Task: estimate the PBE result for the (001) surface of rock-salt ZrC (Fm-3m) (9.4 Å film).
Answer: average nearest-neighbor distance 2.299 Å, film thickness t from the outermost nuclear positions 7.030 Å and smallest interatomic separation 2.250 Å